Simulation summary

Within DFT-HSE06, the W–O complex ($\mathrm{W_{Hf}}$–$\mathrm{O_{i}}$) in monoclinic HfO$_{2}$ is found to have an association energy (Fermi level in the middle of the gap, positive if bound) of 1.19 eV and an association energy (neutral pair from neutral constituents, positive if bound) of 2.53 eV.

Within DFT-HSE06, the Cl–Ti complex ($\mathrm{Cl_{C}}$–$\mathrm{Ti_{Si}}$) in 4H-CSi is found to have an association energy (Fermi level at the valence band maximum, positive if bound) of 1.16 eV, an association energy (Fermi level in the middle of the gap, positive if bound) of 1.16 eV, an association energy (Fermi level at the conduction band minimum, positive if bound) of 0.92 eV and an association energy (neutral pair from neutral constituents, positive if bound) of 1.21 eV.